r2SCAN gives ZnCdTe2 (P-4m2) (+1.5% uniaxial strain along [110]) an effective mass of electrons of 0.10 mₑ.

HSE06 predicts that Pb2I3Br (P-3m1, No. 164) has a computed energy gap of 2.25 eV.